Computed values

| Compound | System | Functional | Remark | Computed mean energy of the Sb p level in the gap (above the valence band edge) [eV] | Computed bottom of the Sb p level in the gap (above the valence band edge) [eV] | Computed top of the Sb p level in the gap (above the valence band edge) [eV] | Occupancy of the Sb p level in the band gap [%] | Share on Sb of the Sb p level in the gap [%] |
|---|---|---|---|---|---|---|---|---|
| 3C-SiC (F-43m) with Sb on 3.7% of the C sites (1.8×10²¹ cm⁻³) | periodic array of neutral dopants, at the undoped r2SCAN lattice, no spin-orbit coupling | r²SCAN | not checked against measurements; the valence band edge is ill-defined | 0.33 | -0.11 | 0.72 | 100 | 33 |